Computed values

gas-phase dissociation HfCpH⁺ → HfCp + H⁺
functional: ωB97M-V//ωB97X-D3(BJ)
remark: not checked against measurements
ΔE_diss(0 K): 10.32 eV

InMe3 adsorbed on amorphous SiO2 with 4.1 F per nm², coverage 0.69 per nm², intact
functional: r2SCAN+rVV10
remark: one small patch, and a learned potential made the glass; the surface is metastable, as it has a lower form
closest nonbonded contact between adsorbate In and surface O: 2.90 Å